gas-phase dipolar dissociation e⁻ + TiF(NH3) → TiF⁻ + NH3⁺ + e⁻ by r2SCAN-D4//ωB97X-D3(BJ) (remark: not checked against measurements; a ground state's spin is unsure) -> thermodynamic threshold (T = 0 K) 10.21 eV
gas-phase ion-pair formation e⁻ + c-C3H6 → C3H5⁺ (SMILES [CH]1CC1) (rearranged) + H⁻ + e⁻, parent molecule: cyclopropane by CCSD(T)//ωB97X-D3(BJ) (remark: not checked against measurements) -> thermodynamic threshold (T = 0 K) 10.70 eV
gas-phase DEA channel CrO(OH) + e⁻ → CrO + OH⁻ by B2GP-PLYP-D3(BJ)//ωB97X-D3(BJ) (remark: not checked against measurements; spin-contaminated) -> thermodynamic threshold (T = 0 K) 3.27 eV
gas-phase DEA channel IrF2(NH2) + e⁻ → IrF2 + NH2⁻ by r2SCAN-D4//ωB97X-D3(BJ) (remark: not checked against measurements) -> thermodynamic threshold (T = 0 K) 2.41 eV